Calculated properties

TiNbCo₆ [P6̄m2], W on the Nb site, 1 out of 6 | r2SCAN+SOC | near-Fermi-level density of states (DOS, window half-width ≈ 0.4 eV) 1.023 states/eV per atom
Ca₃SeC₃ [P6̄m2] | DFT-PBEsol (remark: without LO-TO splitting) | highest phonon wavenumber at q = 0 (without LO–TO splitting) 1726 cm^-1
Cu₂InSn [Pmmn] | DFT-PBEsol | min. optical phonon freq. at Γ (imag. as negative) 43.47 cm^-1
Hf₃TaS₂Te₅Se [Pm] | HSE12s | calculated Eg 0.0 eV
RhNiZn₂ [Fm3̄m], (110) slab, t_film = 4.1 Å | hybrid DFT (HSE06) | calculated Eg 0.0 eV
RhCo8S8 [I4/mmm], N substituting for S (5-fold site), 1 in 16 | PET-OMat-S (machine-learned potential) | substitution energy 2.1 eV
ordered CsUO₃Br₀.₅Cl₀.₅ [Pm] | DFT (r2SCAN) | mean electronic dielectric constant ε∞ 3.369 | directionally averaged long-wavelength refractive index 1.836
scandium niobate (ScNbO₄) [C2/m], (110) slab, t_film = 11.1 Å | DFT-PBEsol | EA 3.6 eV
InGa3B2As6 [Pm], Ge substituting for As (site 3 of 6), 1 in 12 | WC | near-Fermi-level density of states (DOS, window half-width ≈ 0.4 eV) 0.145 states/eV per atom
RuPdGaAl [F4̄3m] | DFT-PBEsol | compression modulus 199 GPa
Y4As2PSb [Cmmm] | SCAN | near-Fermi-level density of states (DOS, window half-width ≈ 0.4 eV) 0.112 states/eV per atom
Y₂CS [P6₃/mmc] | SevenNet-0 (machine-learned potential) (remark: without LO-TO splitting) | highest phonon wavenumber at q = 0 (without LO–TO splitting) 382 cm^-1
titanium phosphide (TiP) [I4₁md] | hybrid DFT (HSE06) | largest local spin magnetic moment μ_spin 0.663 μ_B
KVCl₆ [F4̄3m], (110) slab, t_film = 10.2 Å | hybrid DFT (HSE06) | average nearest-neighbor distance ⟨dNN⟩ 2.358 Å | height difference between the highest and lowest nuclei in the film 10.61 Å | minimum atomic pair distance r_min 2.172 Å
Rh₃Ga [Pm3̄m], (111) slab, t_film = 8.8 Å | PET-OMat-S (machine-learned potential) | surface energy per unit area 1.5 J/m²
ScFe₄Si₂ [P4₂/mnm], (001) slab, t_film = 3.7 Å | DFT (r2SCAN) | net spin moment 1.5 μ_B/atom
Bi₂Sb₄S₂Te₇ [P3m1], Cl on the Te site (site 5 of 7), 1 out of 21 | HSE06+D3(BJ) (remark: doubtful: it includes the strain energy of another functional's geometry) | substitution energy -0.3 eV
BaGeAs [P-6m2], (11-20) surface, 18.3 Å film | DFT (r2SCAN) | WF 3.2 eV
lanthanum scandate (LaScO₃) [R3̄] | DFT (r2SCAN) | C44 48.07 GPa | ν (Hill average) 0.343 | vL (polycrystal) 6.134 km s⁻¹ | transverse elastic wave velocity in the polycrystal 2.997 km s⁻¹ | Debye characteristic temperature from elastic data 412.3 K
Ta₂NbRu [Fm3̄m], (110) slab, t_film = 13.5 Å | hybrid DFT (HSE06) | calculated Eg 0.0 eV
tungsten trioxide (WO₃) [P4̄2₁m], Au on the W site, 1 out of 8 | DD-r2SCANH | calculated energy separation between the highest filled and lowest empty states 0.000 eV
CaZn₂Bi₂ [P3̄m1], (101̄1) slab, t_film = 7.0 Å | DFT (r2SCAN) | E_vac − E_VBM 4.3 eV
BaScTe₃ [C2/m], (001) slab, t_film = 8.1 Å | HISS+SOC (remark: doubtful: it includes the strain energy of another functional's geometry) | surface energy per unit area 0.4 J/m²
Ga₆Al₂N₅As₃ [P1], neutral Ga on the Al site (next to 4 N), cell size N_atoms = 32 | hybrid DFT (HSE06) | near-Fermi-level density of states (DOS, window half-width ≈ 0.4 eV) 0.028 states/eV per atom